Q: What does r2SCAN give for orthorhombic La3NS3 [Pnma] (remark: without LO-TO splitting)?
A: The highest optical phonon frequency at Γ is 504 1/cm.

Task: estimate the r²SCAN+rVV10 result for orthorhombic Tl3InCl4 [Pmmn] (remark: without LO-TO splitting).
Answer: highest optical phonon frequency at Γ 201 1/cm

Q: What does r2SCAN give for monoclinic samarium calcium oxyborate (Ca4SmO(BO3)3) [Cm] (remark: without LO-TO splitting)?
A: The highest optical phonon frequency at Γ is 1349 1/cm.

Task: estimate the r2SCAN result for cubic K2Pb2O3 [I213] (remark: without LO-TO splitting).
Answer: highest optical phonon frequency at Γ 570 1/cm

Q: What does r2SCAN give for monoclinic Na4Ti11O24 [C2/m] (remark: without LO-TO splitting)?
A: The highest optical phonon frequency at Γ is 1005 1/cm.

Task: estimate the r2SCAN result for rhombohedral Sr2BiNbO6 [R3] (remark: without LO-TO splitting).
Answer: highest optical phonon frequency at Γ 755 1/cm

Q: What does r2SCAN give for tetragonal uranyl sulfate (UO2(SO4)) [P4122] (remark: without LO-TO splitting)?
A: The highest optical phonon frequency at Γ is 1221 1/cm.

Task: estimate the r²SCAN+D4 result for orthorhombic YTeCl [Pmmn] (remark: without LO-TO splitting).
Answer: highest optical phonon frequency at Γ 242 1/cm

Task: estimate the r²SCAN+rVV10 result for K2PdI4 [P4/mmm] (remark: without LO-TO splitting).
Answer: highest optical phonon frequency at Γ 206 1/cm

Task: estimate the r2SCAN result for Dion–Jacobson CsBa2Ta3O10 (remark: without LO-TO splitting).
Answer: highest optical phonon frequency at Γ 949 1/cm

Task: estimate the r²SCAN+rVV10 result for Sc2Te3 [Immm] (remark: without LO-TO splitting).
Answer: highest optical phonon frequency at Γ 243 1/cm

Task: estimate the PBEsol result for rhombohedral Na3Cu3P2 [R-3m] (remark: without LO-TO splitting).
Answer: highest optical phonon frequency at Γ 397 1/cm

Task: estimate the r2SCAN result for cubic rubidium tetrafluoroborate (RbBF4) [F-43m] (remark: without LO-TO splitting).
Answer: highest optical phonon frequency at Γ 1060 1/cm

Q: What does r2SCAN give for trigonal YBiCu2S4 [P3m1] (remark: without LO-TO splitting)?
A: The highest optical phonon frequency at Γ is 343 1/cm.

Task: estimate the r2SCAN result for NaTcO4 [P4/nbm] (remark: without LO-TO splitting).
Answer: highest optical phonon frequency at Γ 950 1/cm

Task: estimate the r2SCAN result for monoclinic SmO(OH) [P21] (remark: without LO-TO splitting).
Answer: highest optical phonon frequency at Γ 3800 1/cm

Task: estimate the r2SCAN result for tetragonal KNaO [P4/nmm] (remark: without LO-TO splitting).
Answer: highest optical phonon frequency at Γ 340 1/cm

Q: What does r2SCAN give for Ca4MgSi2N6 [C2/m] (remark: without LO-TO splitting)?
A: The highest optical phonon frequency at Γ is 891 1/cm.

Task: estimate the r²SCAN+rVV10 result for hexagonal CaPb2P2 [P63/mmc] (remark: without LO-TO splitting).
Answer: highest optical phonon frequency at Γ 315 1/cm

Q: What does r²SCAN+rVV10 give for monoclinic Sb3S4Cl [P21] (remark: without LO-TO splitting)?
A: The highest optical phonon frequency at Γ is 341 1/cm.

Task: estimate the r²SCAN+rVV10 result for trigonal BaMg2Sb2 [P-3m1] (remark: without LO-TO splitting).
Answer: highest optical phonon frequency at Γ 246 1/cm

Q: What does r²SCAN+rVV10 give for orthorhombic lithium tetrafluoroborate (LiBF4) [Cmcm] (remark: without LO-TO splitting)?
A: The highest optical phonon frequency at Γ is 1174 1/cm.

Task: estimate the r2SCAN result for hexagonal Zr2N2S [P63/mmc] (remark: without LO-TO splitting).
Answer: highest optical phonon frequency at Γ 646 1/cm

Task: estimate the r²SCAN+rVV10 result for aluminium phosphate-20 (remark: without LO-TO splitting).
Answer: highest optical phonon frequency at Γ 1241 1/cm

Q: What does r²SCAN+rVV10 give for monoclinic Tl2HfSe3 [C2/m] (remark: without LO-TO splitting)?
A: The highest optical phonon frequency at Γ is 195 1/cm.

Q: What does PBEsol give for monoclinic GeSb2O5 [C2/c] (remark: without LO-TO splitting)?
A: The highest optical phonon frequency at Γ is 832 1/cm.

Q: What does r2SCAN give for tetragonal strontium azide (Sr(N3)2) [I4/mcm] (remark: without LO-TO splitting)?
A: The highest optical phonon frequency at Γ is 2204 1/cm.

Q: What does r2SCAN give for orthorhombic BaGeN2 [Cmce] (remark: without LO-TO splitting)?
A: The highest optical phonon frequency at Γ is 882 1/cm.

Q: What does r2SCAN give for calcite-type gallium borate (remark: without LO-TO splitting)?
A: The highest optical phonon frequency at Γ is 1251 1/cm.

Task: estimate the r²SCAN+rVV10 result for AgAlI4 [Cmcm] (remark: without LO-TO splitting).
Answer: highest optical phonon frequency at Γ 353 1/cm

Task: estimate the r²SCAN+D4 result for monoclinic V2Te4O13 [P21/c] (remark: without LO-TO splitting).
Answer: highest optical phonon frequency at Γ 971 1/cm

Task: estimate the r2SCAN result for hexagonal rubidium calcium carbonate fluoride (RbCa(CO3)F) [P-6m2] (remark: without LO-TO splitting).
Answer: highest optical phonon frequency at Γ 1476 1/cm